First-principles data

DFT (LDA) gives Ta3Cr [P4/mmm] (fixed Ta3W cell) a magnetization M of 0.00 μB/atom.